Calculated properties

With PBEsol, we obtain for the (100) Na₂TlNbO₄ surface in I-42m, no. 121 (14.7 Å film) an electron affinity of 3.48 eV.
With HSE06, we obtain for the neutral O interstitial (Oᵢ) in BaYSe₂F in P4/mmm, no. 123 (30-atom cell, from the pure elements) (remark: doubtful: it includes the strain energy of another functional's geometry) a defect formation energy of -1.24 eV.
Calculations on the (010) TaMoSi surface in Ima2, no. 46 (9.0 Å film) with HISS yield a work function of 3.83 eV.
With r²SCAN, we obtain for a substitutional In impurity at the Si site (InSi) in CaRhSi in P4/nmm, no. 129 (1 in 8) a lattice constant a of 4.154 Å, a lattice constant c of 6.992 Å, a mean distance from the doped site to its 4 nearest neighbours of 2.693 Å and a change in volume per atom of 2.958 %.
Calculations on ordered PbS₀.₇₅Se₀.₂₅ in P2₁/m, no. 11 with HSE06 yield a lattice constant a of 8.517 Å, a lattice constant b of 4.257 Å, a lattice constant c of 12.77 Å, a density of 7.637 g/cm³, a mean distance to the nearest neighbour of 2.978 Å and a β of the conventional cell of 109.4 °.
With HSE06, we obtain for the (110) Ti₂Nb₃N₅ surface in I4/mmm, no. 139 (8.6 Å film) a computed band gap of 0.00 eV.
Calculations on the (100) Pt₄Cu₃Sn surface in I4/mmm, no. 139 (10.0 Å film) with optB88-vdW (remark: doubtful: it includes the strain energy of another functional's geometry) yield a surface energy of 1.67 J/m².
Calculations on a neutral Y-site vacancy (VY) (site 2 of 2) in Y₃Pd₁₂Ag in P4/mmm, no. 123 (32-atom cell, from the pure elements) with PET-OMat-S (machine-learned potential) yield a defect formation energy of 5.03 eV.